First-principles data

Crystal  Symmetry  Method  Result
PtGeSeS2  C2/m, monoclinic  HSE06 + SOC  undoped Seebeck coefficient (best conducting, 900 K) -556 μV/K; undoped Seebeck coefficient (second, 900 K) -331 μV/K; undoped Seebeck coefficient (third, 900 K) -455 μV/K
Sr2AgAuO4  C2/m  r2SCAN + SOC  undoped Seebeck coefficient (900 K) 8 μV/K